otherwise clean AlAs(001)-c(4×4)β, reaction Cl* → Cl(g) (desorption of a radical) at a surface As atom, a neighbouring As bears nothing, the dimer is the middle one of its block, 1.28 nm² cell | rev-vdW-DF2//r2SCAN+rVV10 (remark: not checked against measurements; includes a rearrangement of the surface; the surface rearranged as it relaxed) | desorption energy (E_des): 1.96 eV
otherwise H-covered diamond(110), reaction CH3* → CH3(g) (desorption of a radical) at a surface C atom, a neighbouring C bears H, 1.07 nm² cell | RPBE//r2SCAN+rVV10 (remark: not checked against measurements) | desorption energy (E_des): 2.18 eV
otherwise unpassivated GaSb(110) surface, reaction Al(CH3)2* → AlCH3* + CH3(g) (desorption of a radical) at a surface Sb atom, surface supercell of 1.58 nm² | RPBE//r2SCAN+rVV10 (remark: not checked against measurements; includes a rearrangement of the surface) | desorption energy (E_des): 2.08 eV
otherwise clean 2×2-reconstructed InP(111)A, reaction Cl* → Cl(g) (desorption of a radical) at a surface In atom, adjacent to a bare phosphorus site, in-plane cell area 1.80 nm² | RPBE//r2SCAN+rVV10 (remark: not checked against measurements) | desorption energy (E_des): 2.49 eV